Computed values

1. monoclinic Cd2OS [Cm], (010) surface, d_slab = 9.7 Å: HSE06 theoretical band gap 2.0 eV
2. MgGeO3 ilmenite, Hf(Mg) defect, 1/8 substitution: r2SCAN lattice constant a 5.037 Å, lattice constant c 13.82 Å, mean distance from the doped site to its 6 nearest neighbours 2.066 Å, change in volume per atom 4.431 %